Computed values

Crystal & Space group & Functional & Lowest optical phonon at the zone centre (negative if imaginary) [cm⁻¹] \\
\hline
TiSi$_{4}$C$_{5}$ & #160 & PET-OMat-S (machine-learned potential) & 110.7 \\